PbAlPt [F-43m] by r²SCAN -> theoretical density 11.22 g/cm^3, mean NN distance 2.742 Å, lattice parameter a 6.333 Å, ⟨d⟩ from the Pb site to its 4 NNs 2.742 Å
KNa2Ag3SbP [R3m] by HSE06 -> calculated minimum direct band gap 1.285 eV, directionally averaged hole effective mass (harmonic mean) 0.358 m0